Computed values

r2SCAN meta-GGA predicts that Ti4GaC2 (space group #166) has a calculated density of 5.03 g/cc, an energy relative to competing phases of 68 meV atom⁻¹, a crystal binding energy relative to isolated atoms of 6.03 eV/atom and a N(E_F) of 0.41 per eV per atom.
r2SCAN meta-GGA predicts that Mn2FeGa3 (space group P4/mmm) has a calculated density of 7.58 g/cc, an energy relative to competing phases of 26 meV atom⁻¹, a crystal binding energy relative to isolated atoms of 3.45 eV/atom and a N(E_F) of 0.46 per eV per atom.
r²SCAN+rVV10 gives CaSnSe2 (space group #123) a calculated density of 4.97 g/cc, an energy relative to competing phases of 23 meV atom⁻¹, a crystal binding energy relative to isolated atoms of 4.14 eV/atom and a N(E_F) of 0.00 per eV per atom.
r2SCAN meta-GGA predicts that K2NaAs (space group #194) has a calculated density of 2.27 g/cc, an energy relative to competing phases of -22 meV atom⁻¹ and a crystal binding energy relative to isolated atoms of 1.93 eV/atom.
r²SCAN+rVV10 predicts that Sr2ScF7 (space group #14) has a calculated density of 4.38 g/cc, an energy relative to competing phases of -43 meV atom⁻¹ and a crystal binding energy relative to isolated atoms of 5.76 eV/atom.
vdW-DF-cx predicts that Ac6PtTe5 (space group C2/m) has a calculated density of 8.52 g/cc, an energy relative to competing phases of 1 meV atom⁻¹ and a N(E_F) of 0.46 per eV per atom.
r2SCAN meta-GGA predicts that K2Ti2O5 (space group #12) has a calculated density of 3.01 g/cc, an energy relative to competing phases of 0 meV atom⁻¹ and a crystal binding energy relative to isolated atoms of 5.71 eV/atom.
r2SCAN meta-GGA gives YNi4O8 (space group #166) a calculated density of 4.96 g/cc, a crystal binding energy relative to isolated atoms of 5.03 eV/atom and a N(E_F) of 0.29 per eV per atom.
r2SCAN meta-GGA gives Ca3Si4P6 (space group #11) a calculated density of 2.54 g/cc, an energy relative to competing phases of 59 meV atom⁻¹ and a crystal binding energy relative to isolated atoms of 4.20 eV/atom.
r2SCAN meta-GGA gives Pt5In2Al (space group #55) a calculated density of 15.80 g/cc, a crystal binding energy relative to isolated atoms of 5.25 eV/atom and a N(E_F) of 0.33 per eV per atom.
r2SCAN meta-GGA predicts that CoV2F9 (space group #164) has a calculated density of 3.24 g/cc, an energy relative to competing phases of 25 meV atom⁻¹, a crystal binding energy relative to isolated atoms of 4.78 eV/atom and a N(E_F) of 0.31 per eV per atom.
r2SCAN meta-GGA gives CsMgI3 (space group #194) a calculated density of 4.25 g/cc, an energy relative to competing phases of -8 meV atom⁻¹ and a crystal binding energy relative to isolated atoms of 2.71 eV/atom.